Simulation summary

C4H5NO4Se (No. 2); LDA (remark: doubtful); effective mass of electrons 2.31 mₑ
NbOs3 (No. 221); PBEsol+D3(BJ); volume per atom 14.4 Å^3/atom
C2H4N2Se2 (No. 14), keeping the C2H4N2S2 lattice; HSE06+D3; computed minimum direct band gap 2.741 eV
Nb2WVSe8 (Cmmm); AM05; net magnetic moment μ 0.11 μB/atom